First-principles data

| formula | symmetry | case | theory | result |
|---|---|---|---|---|
| PbFCl-type CaBrF | P4/nmm | gap: HSE06, wavelength: 589, thickness: 500 | r2SCAN with independent particles and HSE06's gap, where absorption reaches 1 per μm | photon energy at which absorption reaches 1 per μm 6.78 eV |
| Ta₃SeS₈ | P2₁/m, no. 11 | (103) surface plane | r2SCAN+D3 | work function 5.2 eV |